First-principles data

orthorhombic NbO<sub>4</sub>V (space group Cmmm) (under an applied pressure of 10 GPa) was studied in TPSS, where its density of states within about 0.2 eV of the Fermi level equals 0.478 states/eV per atom, its spin polarisation near the Fermi level equals 84.93 % and its largest spin moment on one atom equals 1.599 μB.
Within HSE, monoclinic As<sub>7</sub>Ga<sub>5</sub>In<sub>2</sub> (space group Cm) (ordered Cm structure with 33% unlike-atom pairs) (remark: doubtful: it includes the strain energy of another functional's geometry) is found to have an energy relative to the Cm order with 48% unlike pairs of 1.720 meV/atom.
Within PBE+D3, alpha-Li<sub>3</sub>Sb is found to have a calculated band gap of 0.42 eV. In experiments on Li3Sb (P63/mmc), the band gap is 1.0 eV (hexagonal, n-type photocathode).
BaTiO3 (space group Amm2) (+2% biaxial strain in the (010) plane, other dimensions held) was studied in HSE, where its calculated smallest direct gap equals 4.150 eV. Measurements on unstrained BaTiO3 (tetragonal, P4mm) find a smallest direct gap of 3.13 eV (single crystal, 298 K, from k^2 extrapolation, optical absorption edge).